Simulation summary

1. Bi (space group No. 166), cleavage along the (10-11) plane, A7 structure, cleaved between atomic layers separated by 2.01 Å: r2SCAN+rVV10 on r2SCAN geometries (remark: not checked against measurements) rigid work of separation (both faces together, unrelaxed) 1.489 J/m², peak traction (in rigid separation, estimated at r2SCAN's peak opening) 7.51 GPa